DFT results

When CsNO2 (space group P3121) is calculated with r²SCAN+rVV10, the ρ_calc is 3.87 g/cm³, the ΔE vs. competing phases is 0 meV per atom and the atomization energy per atom is 3.87 eV/atom. When CsNO2 (cubic, Pm-3m) is measured, the density is 3.5 g/cm³. We ran r2SCAN meta-GGA on monoclinic KRh2SbTe3 (space group #6) and found that its ρ_calc is 5.73 g/cm³, its ΔE vs. competing phases is 164 meV per atom, its atomization energy per atom is 3.51 eV/atom and its Fermi-level density of states is 0.50 per eV per atom. We ran DFT (PBE) on SmRu2 (space group R-3m) and found that its ρ_calc is 10.61 g/cm³, its ΔE vs. competing phases is 6 meV per atom and its Fermi-level density of states is 1.08 per eV per atom. When monoclinic Li3O8V3 (space group #5) (spin-restricted) is calculated with r2SCAN meta-GGA, the ρ_calc is 3.64 g/cm³ and the atomization energy per atom is 5.45 eV/atom. When Li2ZnB2O5 (space group Cm) is calculated with r2SCAN meta-GGA, the ρ_calc is 3.01 g/cm³, the ΔE vs. competing phases is 46 meV per atom and the atomization energy per atom is 5.45 eV/atom. We ran r2SCAN meta-GGA on monoclinic Mo3S4 (space group #11) and found that its ρ_calc is 5.97 g/cm³, its ΔE vs. competing phases is 144 meV per atom, its atomization energy per atom is 4.80 eV/atom and its Fermi-level density of states is 0.29 per eV per atom. Measurements on Mo3S4 (R-3) find a density of 5.2 g/cm³ (X-ray density from lattice parameters). When tetragonal Ba3NiO5 (space group #140) is calculated with r2SCAN meta-GGA, the ρ_calc is 5.97 g/cm³, the atomization energy per atom is 5.02 eV/atom and the Fermi-level density of states is 0.383 per eV per atom. When monoclinic As2I3S3Sb (space group #4) is calculated with r²SCAN+D4, the ρ_calc is 4.36 g/cm³. We ran r2SCAN meta-GGA on monoclinic Mn3NiSi (space group #8) and found that its ρ_calc is 6.67 g/cm³, its atomization energy per atom is 4.06 eV/atom and its Fermi-level density of states is 0.37 per eV per atom. When KGeBr3 (space group P213) is calculated with r²SCAN+rVV10, the ρ_calc is 3.22 g/cm³, the ΔE vs. competing phases is 36 meV per atom and the atomization energy per atom is 3.01 eV/atom. When Li2Cu2HfSe4 (space group Pban) is calculated with DFT (PBE), the ρ_calc is 5.16 g/cm³ and the atomization energy per atom is 3.86 eV/atom. When orthorhombic indium monosulfide (space group #58) is calculated with r2SCAN meta-GGA, the ρ_calc is 4.91 g/cm³, the ΔE vs. competing phases is -37 meV per atom and the atomization energy per atom is 3.38 eV/atom. In experiments on it, the density is 5.18 g/cm³. We ran r²SCAN+U on triclinic FeO6Sb2 (space group #1) and found that its ρ_calc is 6.10 g/cm³ and its ΔE vs. competing phases is 146 meV per atom. When rhombohedral KNbO8V2 (space group #148) (spin-restricted) is calculated with r2SCAN meta-GGA, the ρ_calc is 3.36 g/cm³ and the atomization energy per atom is 5.91 eV/atom. When ZrCl (space group P-43m) is calculated with r²SCAN+rVV10, the ρ_calc is 5.59 g/cm³, the ΔE vs. competing phases is 752 meV per atom, the atomization energy per atom is 4.48 eV/atom and the Fermi-level density of states is 0.84 per eV per atom. We ran r2SCAN meta-GGA on tetragonal Ga2Ni9Re (space group #123) and found that its ρ_calc is 10.58 g/cm³, its ΔE vs. competing phases is 30 meV per atom, its atomization energy per atom is 4.76 eV/atom and its Fermi-level density of states is 0.61 per eV per atom.